{"compound": "triclinic YBi₂ScO₆", "space_group": "P1", "method": "OFR2", "median photon energy hν for optical transitions [eV]": 6.159}
{"compound": "tetragonal CsTl₃Cd₂Ti₂O₈", "space_group": "P4̄", "method": "HSE06 hybrid DFT", "median photon energy hν for optical transitions [eV]": 7.853}
{"compound": "α-AgAlO₂", "method": "TASK", "median photon energy hν for optical transitions [eV]": 6.095}
{"compound": "cubic MgTe", "space_group": "Fm3̄m", "method": "GGA-PBEsol", "median photon energy hν for optical transitions [eV]": 4.205}
{"compound": "tetragonal CsKRb₂Ca₄As₄", "space_group": "I4mm", "method": "HSE06 hybrid DFT", "median photon energy hν for optical transitions [eV]": 4.625, "CsRbCa₂As₂–KRbCa₂As₂ mixing energy (P4mm endmembers as reference) [meV atom⁻¹]": 0.985}
{"compound": "GaAl5As6", "space_group": "P-4m2", "method": "r2SCAN meta-GGA", "median photon energy hν for optical transitions [eV]": 4.830}
{"compound": "SrSnO3", "space_group": "Imma", "method": "DFT-LDA", "median photon energy hν for optical transitions [eV]": 8.239}
{"compound": "triclinic SiSbTe₂S", "space_group": "P1", "method": "HSEsol", "median photon energy hν for optical transitions [eV]": 3.030}
{"compound": "orthorhombic Si₂N₂O", "space_group": "Cmc2₁", "method": "HSE06+BSE", "median photon energy hν for optical transitions [eV]": 9.899}
{"compound": "orthorhombic CsHg₂TlSe₄", "space_group": "I222", "method": "HSE06 hybrid DFT", "median photon energy hν for optical transitions [eV]": 5.141}
{"compound": "orthorhombic Na₅LiBi₂O₈", "space_group": "Cmmm", "method": "DD-r2SCANH", "median photon energy hν for optical transitions [eV]": 7.990}
{"compound": "monoclinic Cd₂Hg₂Mg₃Zn₃Se₁₀", "space_group": "Pm", "method": "HSE06 hybrid DFT", "median photon energy hν for optical transitions [eV]": 6.058}